First-principles data

Compound & Method & Remark & Result \\
\hline
Ru (0001)/rutile-type MgF$_2$ (110) interface & r2SCAN+rVV10 & this method failed a lab check: a work of adhesion's change between two substrates & W$_{sep}$ 0.750 J/m2; effective work of adhesion min(W$_{sep}$, 2γ_metal) 0.754 J/m2; equilibrium wetting angle θ$_{eq}$ 140 degrees \\
cubic BP (110)/hexagonal PbI$_2$ (0001) [4H polytype] interface & r2SCAN+rVV10 & - & W$_{sep}$ 0.196 J/m2; shortest film–substrate distance 3.67 angstrom; dipole-induced potential shift at the interface 0.0994 eV \\
orthorhombic BaBr$_2$ (001)/hexagonal WS$_2$ (0001) interface, fit 2 & r2SCAN+rVV10 & - & W$_{sep}$ 0.261 J/m2; shortest film–substrate distance 3.25 angstrom; dipole-induced potential shift at the interface 0.267 eV \\
trigonal ZrTe$_2$ (0001)/hexagonal La (0001) interface & r2SCAN+rVV10 & - & W$_{sep}$ 1.80 J/m2; shortest film–substrate distance 3.17 angstrom; interfacial contact potential 1.63 eV \\
monoclinic ScAl$_3$N$_4$ (010) [wurtzite (11-20)]/rhombohedral MgTiO$_3$ (01$\bar{1}$2) interface & r2SCAN+rVV10 & - & W$_{sep}$ 3.01 J/m2; shortest film–substrate distance 1.79 angstrom; dipole-induced potential shift at the interface -0.153 eV \\
Pnnm OsSb2(110) on F-43m GaN(110) & r2SCAN+rVV10 & - & W$_{sep}$ 1.72 J/m2; shortest film–substrate distance 2.12 angstrom; dipole-induced potential shift at the interface -0.375 eV \\
tetragonal SnO (001)/tetragonal Ba$_2$ZrO$_4$ (001) interface & r2SCAN+rVV10 & - & W$_{sep}$ 0.281 J/m2; shortest film–substrate distance 3.62 angstrom; dipole-induced potential shift at the interface 0.410 eV \\
hexagonal Nb$_5$N$_6$ (0001)/cubic LaRu$_2$ (111) interface & r2SCAN+rVV10 & - & W$_{sep}$ 4.13 J/m2; shortest film–substrate distance 2.33 angstrom; interfacial contact potential 0.592 eV \\
perovskite GdGaO$_3$ (110)/TiO$_2$ (101) (P4$_2$/mnm) interface & r2SCAN+rVV10 & - & W$_{sep}$ 1.88 J/m2; shortest film–substrate distance 1.92 angstrom; dipole-induced potential shift at the interface -1.12 eV \\
Aea2 Si2CN4(100) on P-4m2 InGaAs2(100) [zincblende (110)] & r2SCAN+rVV10 & - & W$_{sep}$ 0.871 J/m2; shortest film–substrate distance 1.87 angstrom; dipole-induced potential shift at the interface 0.992 eV \\
hexagonal Ru (0001)/cubic GaAs (111)B interface & r2SCAN+rVV10 & this method failed a lab check: work of separation & W$_{sep}$ 3.13 J/m2 \\
P63/mmc ZrNi3(10-11) on P42/mnm TaO2(100) & r2SCAN+rVV10 & - & W$_{sep}$ 2.57 J/m2; shortest film–substrate distance 1.93 angstrom; interfacial contact potential -0.827 eV \\
orthorhombic BaPd (010)/cubic GaP (110) interface & r2SCAN+rVV10 & this method failed a lab check: work of separation & W$_{sep}$ 0.982 J/m2 \\
Pnma TiB(001) on I-43m Ca4Al6O13(100) & r2SCAN+rVV10 & this method failed a lab check: work of separation & W$_{sep}$ 1.91 J/m2 \\
P-4m2 Ga2AsP(112) [zincblende (110)] on R-3m KErTe2(10-14) & r2SCAN+rVV10 & - & W$_{sep}$ 0.338 J/m2; shortest film–substrate distance 2.53 angstrom; dipole-induced potential shift at the interface 0.777 eV \\
fcc Ag (110)/hexagonal SrP (10$\bar{1}$0) interface & r2SCAN+rVV10 & this method failed a lab check: work of separation & W$_{sep}$ 1.55 J/m2 \\
orthorhombic GeF$_2$ (101)/rhombohedral Al$_2$O$_3$ (01$\bar{1}$2) interface & r2SCAN+rVV10 & - & W$_{sep}$ 1.45 J/m2; shortest film–substrate distance 1.76 angstrom; dipole-induced potential shift at the interface -0.600 eV \\
hexagonal Hf (10$\bar{1}$0)/monoclinic HfS$_3$ (001) interface & r2SCAN+rVV10 & this method failed a lab check: work of separation & W$_{sep}$ 3.64 J/m2 \\
hexagonal ZnO (11$\bar{2}$0)/orthorhombic Ta$_3$N$_5$ (110) interface & r2SCAN+rVV10 & - & W$_{sep}$ 1.61 J/m2; shortest film–substrate distance 1.97 angstrom; dipole-induced potential shift at the interface 0.191 eV \\
orthorhombic MoO$_3$ (100)/monoclinic Sb$_2$AsS$_2$ (20$\bar{1}$) interface & r2SCAN+rVV10 & - & W$_{sep}$ 0.324 J/m2; shortest film–substrate distance 2.76 angstrom; dipole-induced potential shift at the interface 2.02 eV \\
β-Mo$_2$N (001)/bcc W (110) interface, fit 3 & r2SCAN+rVV10 & - & W$_{sep}$ 4.44 J/m2; shortest film–substrate distance 2.09 angstrom; interfacial contact potential -1.31 eV \\
Au (001)/ZrO$_2$ (210) (polar orthorhombic hafnia type) interface & r2SCAN+rVV10 & this method failed a lab check: a work of adhesion's change between two substrates & W$_{sep}$ 0.910 J/m2; effective work of adhesion min(W$_{sep}$, 2γ_metal) 0.915 J/m2; equilibrium wetting angle θ$_{eq}$ 110 degrees \\
orthorhombic W$_2$C (010)/rhombohedral Bi (0001) interface & r2SCAN+rVV10 & - & W$_{sep}$ 1.97 J/m2; shortest film–substrate distance 2.53 angstrom; interfacial contact potential 0.826 eV \\
tetragonal SrGa$_4$ (101)/SnSe (100) (Pnma) interface & r2SCAN+rVV10 & this method failed a lab check: work of separation & W$_{sep}$ 0.848 J/m2 \\